## amorphous InGaZnO4 (cooled at 3 K/ps), Zn atom (bonded to 5 O; 3.04 Å from the defect) at interstitial H (charge -1; as a hydroxyl; nearest metals Zn at 2.3 Å, Zn at 2.5 Å, In at 2.6 Å, In at 2.6 Å and Ga at 3.0 Å)
r2SCAN results
remark: not checked against measurements; a learned potential made the glass; it may ionize in a larger cell; metals trap two of the electrons, and in HSE06 such forms are almost never as stable as charge +1; without the cell's charged background, about 0.2 eV higher per unit of positive charge; with the core hole its sign may differ
initial-state Zn 1s binding energy relative to the average for zinc in the defect-free film: -0.41 eV
initial-state contribution to the Zn 1s binding energy shift, referenced to the same atom with no defect present: -0.14 eV